r2SCAN gives the W_Mo–F_Mo pair (with F off-center) in Mo (Im3̄m) (cell with 108 lattice sites, actual separation 2.35 Å, nominal site separation 2.73 Å, 1 bridging host atom, F 4-fold coordinated to Mo) a minimum F-Mo distance of 2.19 Å and an offset Δr(F) from the lattice site of 1.03 Å.